Simulation summary

r²SCAN + T-matrix and Boltzmann transport run on zinc-blende GaP (F-43m), V on Ga's site, neutral, 2 unpaired electrons, 1e20 defects/cm³ (remark: this method missed its lab check; leaves out scattering by the defect's spin or reorientation) finished: lattice thermal conductivity at 300 K with defect scattering from the mass difference only = 94.6 W/m-K, LTC at 300 K with the defect modelled solely by changes in interatomic force constants = 70.4 W/m-K
r²SCAN run on monoclinic hafnia (P2₁/c), Ca incorporated on the Hf sublattice paired with C incorporated on the O sublattice, charge -1, at a 3-fold site of O, C1 symmetry, atom: the defect's C, with 1 O and 2 Hf as neighbours finished: largest eigenvalue of the on-site force-constant matrix (all other atoms held fixed) = 28.5 eV/Å², on-site force constant along the intermediate principal axis (all other atoms fixed) = 13.2 eV/Å², minimum principal value of the onsite force-constant tensor Φ_ii (all other atoms clamped) = 6.29 eV/Å²
scalar-relativistic r²SCAN run on Mn–I pair (neutral atoms, isolated), lowest-energy state found, separate α and β spatial orbitals finished: expectation value of S² at a separation of 0.3 Å = 0.00, expectation value of S² at a separation of 0.35 Å = 2.01, expectation value of S² at a separation of 0.4 Å = 2.18, expectation value of S² at a separation of 0.45 Å = 2.01, expectation value of S² at a separation of 0.5 Å = 2.01, expectation value of S² at a separation of 0.6 Å = 2.01
r²SCAN+rVV10 run on unpassivated surface of amorphous InGaZnO₄, etch step PF3(g) → F (on 1 In and 1 Zn) + PF2 (on 1 O) (PF3 breaking its P-F bond), 1.16 nm² slab model (remark: one patch of a glass that a learned potential made) finished: position of the slab's highest filled level prior to reaction, with the vacuum level set to zero = -7.24 eV, pre-reaction lowest unoccupied energy level of the slab with respect to vacuum = -5.32 eV, change Δp in the outward component of the cell's electric dipole moment from the starting surface to the activated complex = 0.06 e Å
ωB97M-V//PBE0-D3(BJ) run on gas-phase reaction Zr(MeCp)(NMe2)3 → Zr(MeCp)H(NMe2)2 + MeN=CH2 (remark: not checked against measurements) finished: ΔH_rxn at 298 K = 175.6 kJ mol⁻¹, Gibbs energy change on reaction at 298 K and 1 bar = 126 kJ mol⁻¹, Gibbs energy change on reaction at 500 K and 1 bar = 89 kJ mol⁻¹, Gibbs energy change on reaction at 700 K and 1 bar = 53 kJ mol⁻¹
scalar-relativistic MP2 run on an isolated pair of neutral Cl and Sr atoms, lowest electronic state found, classical scattering by the repulsive part of the potential, by centre-of-mass energy (remark: not checked against measurements) finished: diffusion cross-section Q⁽¹⁾ at E = 100 eV = 4.28 Å², diffusion cross-section Q⁽¹⁾ at E = 300 eV = 2.49 Å², diffusion cross-section Q⁽¹⁾ at E = 1000 eV = 1.18 Å², diffusion cross-section Q⁽¹⁾ at E = 3000 eV = 0.562 Å²
HSE06 (partly with r²SCAN force constants) + T-matrix and Boltzmann transport run on MgO (Fm-3m), C on O's site, neutral, 2 unpaired electrons, 1e20 defects/cm³ (remark: the same calculation in r2SCAN missed its lab check; leaves out scattering by the defect's spin or reorientation; the change in the bonds probably reaches beyond the atoms calculated) finished: k_L (T = 300 K, boundary scattering length 20 nm) = 17.6 W/m-K, k_L (T = 300 K, boundary scattering length 100 nm) = 27.8 W/m-K, k_L (T = 300 K, boundary scattering length 1000 nm) = 37.4 W/m-K
harmonic transition-state theory on RPBE//rev-vdW-DF2 run on reaction Mo(CH2CHCH2)Cp(CO)2* → Mo(CH2CHCH2)Cp(CO)* + CO* on Mo(110) precovered with 1.7 (Cp) per nm², lateral cell area: 1.75 nm² (remark: may be too fast, as any rise to the separated fragments isn't counted) finished: log10 of the probability of reaction per impinging gas molecule at 300 °C, provided the layer does not block it = 0.0
r²SCAN run on nickel disilicide (Fm3̄m), free-standing (111) slab, 0.62 nm thick,, 6 atomic planes, both surfaces ending in Si 0.78 Å above the adjacent Ni plane as cut, ordered H overlayer adsorbed on the upper surface at a coverage of 8 atoms nm⁻² (remark: not checked against measurements; magnetic here, unlike the bulk, perhaps spuriously) finished: adsorption energy per H atom relative to ½ H₂ (negative = bound, no ZPE) = -0.22 eV
r²SCAN+rVV10 run on Hf(OMe)4 adsorbed on β-Si3N4(0001) with 6.0 NH2 and 6.0 NH per nm², molecular adsorbate, areal density 0.67 nm⁻² finished: surface distortion energy = 0.38 eV, energy cost of distorting the adsorbate from its free geometry to its adsorbed geometry = 0.68 eV, interaction energy of the deformed adsorbate and surface = -2.30 eV, nonlocal dispersion contribution to the adsorption energy = -0.48 eV
RPBE on r²SCAN+rVV10 geometries run on shorted MIM structure with silicon-terminated CoSi₂(001) plates and a (100)-oriented P42/nmc ZrO₂ dielectric, 8 cation planes thick, clamped to the polar phase's lattice, pseudocubic indices, fourfold axis in the plane along the polar phase's long axis, fluorite-type CoSi2 strained to fit the film, abrupt single-domain model (remark: the same calculation in HSE06 missed its lab check; the film's middle turned polar) finished: two-interface average electron barrier Φ_e = 1.35 eV, E_F − E_VBM (mean of both interfaces) = 2.56 eV
PBE0-D3(BJ) run on gas-phase reaction Sc(NEtMe)3 + NH3 → Sc(NH2)(NEtMe)2 + HNEtMe (remark: not checked against measurements; the saddle lies below the separated products; the reactants first form a complex; the barrier from the reactants' complex may be much higher) finished: enthalpy of activation, ΔH‡, at T = 298 K for a single step, with separated reactants as the zero of enthalpy = -66.5 kJ mol⁻¹, ΔS‡ (298 K, 1 bar), one step, relative to separated reactants = -154 J/(mol K)
r²SCAN+rVV10//rev-vdW-DF2 run on Ru(CH₂CHCH₂)(CH₂CCH₂) adsorbate on Ru(0001) (remark: the same calculation in rev-vdW-DF2 missed its lab check) finished: energy of formation from Ru(s), CH₄(g) and H₂(g) = 5.26 eV
transition-state theory on optB88-vdW//r²SCAN+rVV10 run on amorphous TiO₂ film surface with an areal OH density of 4.1/nm², reaction [C5H7O2]* + Ru(tmm)(CO)3 → [C5H7O2]Ru(tmm)(CO)2* + CO (Ru(tmm)(CO)3 = tricarbonyl(trimethylenemethane)ruthenium) at a full inhibitor layer of acetylacetone (enol) (bound by Hacac + OH* → C5H7O2* + H2O; 2.0 per nm²), less one molecule per cell,, at a gas pressure of 10 Pa, in a 1.46 nm² simulation cell (remark: not checked against measurements; an unconfirmed saddle; one patch of a glass that a learned potential made; with estimated vibrations) finished: log₁₀ of the net reaction rate per surface site (s⁻¹) at 150 °C, side reactions ignored = -13.8, log₁₀ of the net reaction rate per surface site (s⁻¹) at 250 °C, side reactions ignored = -11.4, log₁₀ of the net reaction rate per surface site (s⁻¹) at 350 °C, side reactions ignored = -9.7
r²SCAN run on ruthenium aluminide (Pm3̄m), slip along [001] on the (110) plane, ε_⊥ = +3% (tension positive), energies as enthalpies at the resulting constant normal stress (remark: not checked against measurements; this method probably overstates the magnetism) finished: unstable stacking fault energy γ_usf with relaxation only normal to the slip plane = 793 mJ/m², position of the unstable stacking fault as a fraction of the slip vector (normal relaxation only) = 0.38, peak restoring shear stress from the GSFE curve, normal-only relaxation = 13.43 GPa
r²SCAN-D4//PBE0-D3(BJ) run on gas-phase reaction HfI(OMe)3 → Hf(OMe)3 + I (remark: not checked against measurements) finished: DH_298 (bond dissociation enthalpy) = 367.4 kJ mol⁻¹